DFT (PBEsol) predicts that GaRbAsH (space group No. 186) has a formation energy from the elements of -0.36 eV atom⁻¹.
HSE06 hybrid DFT predicts that NiMo (space group No. 51) has a formation energy from the elements of 0.12 eV atom⁻¹.
r2SCAN meta-GGA predicts that PbInCu10 (space group No. 47) has a formation energy from the elements of 0.11 eV atom⁻¹.
DFT (PBEsol) predicts that Ti2PbBaS6 (space group No. 123) ((1,1) superlattice) has a formation energy from the elements of -1.28 eV atom⁻¹.
optB86b-vdW gives TlInSn2Bi2 (space group Pm) (1 + 1 superlattice) (remark: doubtful: it includes the strain energy of another functional's geometry) a formation energy from the elements of 0.02 eV atom⁻¹.
r2SCAN meta-GGA gives Y3AsTe2 (space group No. 164) a formation energy from the elements of -1.69 eV atom⁻¹.
HSE06 hybrid DFT gives GaAlSe3 (space group No. 25) ((1,1) superlattice) a formation energy from the elements of -0.84 eV atom⁻¹.
DFT (PBEsol) predicts that Pd6CuAuIn2 (space group P-1) (2 + 2 superlattice) has a formation energy from the elements of -0.36 eV atom⁻¹.
vdW-DF2 predicts that LiRuNiGa (space group F-43m) (remark: doubtful: it includes the strain energy of another functional's geometry) has a formation energy from the elements of -0.08 eV atom⁻¹.
DFT (PBEsol) gives TiHf2N (space group No. 65) a formation energy from the elements of -0.93 eV atom⁻¹.
rSCAN predicts that BeHgSi2As4 (space group I-4) (remark: doubtful: it includes the strain energy of another functional's geometry) has a formation energy from the elements of -0.14 eV atom⁻¹.
HSE06 hybrid DFT gives FeCoRuGe (space group F-43m) (1 + 1 superlattice) a formation energy from the elements of -0.41 eV atom⁻¹.
SevenNet-l3i5 (machine-learned potential) predicts that Ti2Ta2GeSi (space group P4mm) has a formation energy from the elements of -0.58 eV atom⁻¹.
HSE06 hybrid DFT predicts that ZnMgC (space group No. 129) ((1,1) superlattice) has a formation energy from the elements of 0.42 eV atom⁻¹.
RPA@r²SCAN gives Mg2CaSe3 (space group No. 164) a formation energy from the elements of -1.76 eV atom⁻¹.
DFT-LDA gives NiCuCoSi3 (space group No. 160) (remark: doubtful: it includes the strain energy of another functional's geometry) a formation energy from the elements of -0.34 eV atom⁻¹.
DFT (PBEsol) gives Pt3Au (space group Pm-3m) a formation energy from the elements of 0.06 eV atom⁻¹.
r2SCAN meta-GGA gives MgAlY6C2 (space group P4/mmm) (2 + 2 superlattice) a formation energy from the elements of -0.46 eV atom⁻¹.
r2SCAN meta-GGA gives GaCu3Ca2 (space group No. 166) a formation energy from the elements of -0.20 eV atom⁻¹.
DFT (PBEsol) predicts that Mg2PtCu3 (space group R-3m) has a formation energy from the elements of -0.36 eV atom⁻¹.
DFT (PBEsol) gives FeYC2 (space group No. 9) a formation energy from the elements of -0.36 eV atom⁻¹.
RPA@r²SCAN predicts that rhombohedral Ni3C has a formation energy from the elements of 0.13 eV atom⁻¹. In experiments on Ni3C (hexagonal, R-3c), the formation enthalpy is 36 kJ/mol (298 K).
r2SCAN meta-GGA gives Hf2TaNbSi2 (space group Pma2) (2 + 2 superlattice) a formation energy from the elements of -0.70 eV atom⁻¹.
vdW-DF-cx predicts that BaKP (space group No. 216) has a formation energy from the elements of -0.72 eV atom⁻¹.
vdW-DF-cx gives Sn8AuPd (space group No. 13) ((2,2) superlattice) (remark: doubtful: it includes the strain energy of another functional's geometry) a formation energy from the elements of -0.17 eV atom⁻¹.
HSE06 hybrid DFT gives CuSiAsTe (space group No. 160) (remark: doubtful: it includes the strain energy of another functional's geometry) a formation energy from the elements of -0.06 eV atom⁻¹.
SevenNet-l3i5 (machine-learned potential) gives IrCaO3 (space group No. 63) a formation energy from the elements of -1.67 eV atom⁻¹.
revTPSS gives RuC2 (space group Pmmn) (remark: doubtful: it includes the strain energy of another functional's geometry) a formation energy from the elements of 0.52 eV atom⁻¹.
TM predicts that GeInBiSe (space group No. 156) (remark: doubtful: it includes the strain energy of another functional's geometry) has a formation energy from the elements of -0.14 eV atom⁻¹.
r2SCAN meta-GGA predicts that GdZr2Pd2 (space group I4/mmm) has a formation energy from the elements of -0.46 eV atom⁻¹.
r2SCAN meta-GGA predicts that Co6Nb4SiGe (space group No. 187) ((2,2) superlattice) has a formation energy from the elements of -0.30 eV atom⁻¹.
PET-OMAD-S (machine-learned potential) gives Ba3Ca3S5 (space group C2/m) (2 + 2 superlattice) a formation energy from the elements of -1.89 eV atom⁻¹.